Calculated properties

MnAg3Se4 (No. 121) was studied in r2SCAN+rVV10, where its magnetisation equals 0.12 T and its spin polarisation at Fermi level equals 68 %.

Ga4Sr5Ba (No. 12) was studied in r2SCAN, where its magnetisation equals 0.022 T and its spin polarisation at Fermi level equals 7 %.

CrTcF6 (C2/m) was studied in r2SCAN+U, where its magnetisation equals 0.11 T.

Within r2SCAN, Ga2La5 (No. 15) is found to have a magnetisation of 0.064 T and a spin polarisation at Fermi level of 22 %.

PuSr3O6 (No. 148) was studied in r2SCAN+U, where its magnetisation equals 0.13 T.

Within r2SCAN, HfCo2Ga5 (I4/mmm) is found to have a magnetisation of 0.072 T and a spin polarisation at Fermi level of 8 %.

Within r2SCAN, Pt4Pd4Fe (No. 139) is found to have a magnetisation of 0.59 T and a spin polarisation at Fermi level of -33 %.

V2H3P4O16 (No. 1) was studied in r2SCAN+U, where its magnetisation equals 0.044 T.

Mn3Te8 (No. 148) was studied in r2SCAN+rVV10, where its magnetisation equals 0.49 T and its spin polarisation at Fermi level equals 100 %.

Within r2SCAN+U, V3NbMn2O12 (No. 12) is found to have a magnetisation of 0.56 T.

Within r2SCAN, hexagonal Cu5Gd is found to have a magnetisation of 0.99 T and a spin polarisation at Fermi level of 18 %.

Cs4Y3NpSe8 (R-3m) was studied in r2SCAN+rVV10, where its magnetisation equals 0.090 T.